Simulation summary

With PBEsol, we obtain for Ti migration in bulk fcc Ir (remark: the same calculation in r2SCAN missed its lab check) an energy of Ti in the substitutional position above its ground-state configuration there of 0.00 eV and a relative stability of the Ti_Ir–V_Ir pair (energy above the most stable Ti state there) of 1.83 eV.